Calculated properties

Al₂Si₂AsP [No. 8] by r²SCAN → static permittivity 10.7
Sr₂ZrPbO₆ [No. 14] by PBEsol → static permittivity 25.8
CsRbAgSb [Ama2], +1.5% biaxial strain in the (001) plane by PBEsol (remark: doubtful) → static permittivity 12.6
Ba2BO3Br [P-3m1] by PBEsol → static permittivity 9.4
NaCaIrH₆ [No. 216] by PBEsol → static permittivity 8.7
zinc selenide [No. 160] by r²SCAN → static permittivity 9.3 [experiment: ZnSe (cubic, F-43m): static permittivity 9.1 (300 K)]
ScCuS₂ [No. 156] by PBEsol → static permittivity 20.0
CsHO [No. 36], same cell size and shape as RbHO by r²SCAN → static permittivity 8.5
Na₃AlP₂ [No. 72] by r2SCAN+D3(BJ)-ATM → static permittivity 13.4
CsCuSe [No. 63], under uniaxial strain of +2.4% in the [100] direction, other dimensions fixed by r²SCAN → static permittivity 7.3
MgZnCdHgSe4 [I-4] by r²SCAN (remark: doubtful) → static permittivity 11.3
Cs₂GeF₂Cl₄ [No. 139] by r²SCAN → static permittivity 5.8